Calculated properties

| formula | space group | system | theory | remark | result | lab value |
|---|---|---|---|---|---|---|
| Ca4Cu8GaGeAs6 | I-42m | - | PET-OMAD-S (machine-learned potential) | - | mean atomic volume 17 Å³/atom | - |
| RuO2 | C2/m | +0.5% biaxial strain in the (001) plane | PBEsol+DMFT | - | largest persistent d-electron local moment in the paramagnet 0.723 μ_B; largest instantaneous d-electron local moment 1.746 μ_B; quasiparticle mass enhancement factor m*/m_b 1.670 | - |
| Al3NiCu2 | P4mm | - | DFT (PBEsol) | - | calculated energy gap 0.0 eV | - |
| copper(I) tetracyanoborate (CuBC4N4) | P-43m | (110) in-plane biaxial strain of +1% | DFT (PBEsol) | - | E(ε) − E(0) 0.409 meV atom⁻¹; mean in-plane stress (negative in compression) 0.533 GPa | - |
| fluorite-type lead dioxide | - | - | hybrid DFT (HSE06) | doubtful: it includes the strain energy of another functional's geometry | formation energy from the elements -0.6 eV/atom | PbO2 (plattnerite, P42/mnm): formation enthalpy -277.4 kJ/mol (298.15 K) |
| Ir3Co4 | Immm | at 3 GPa | DFT (PBEsol) | - | magnetic moment per atom 0.6 μ_B/atom | - |
| CuCNS | P63mc | - | WC | - | hole effective mass (harmonic mean over directions) 0.693 mₑ | - |
| Hg3ZnS2Se2 | Cmm2 | -2% uniaxial strain along [100] | r²SCANh | - | calculated energy gap 0.6 eV | - |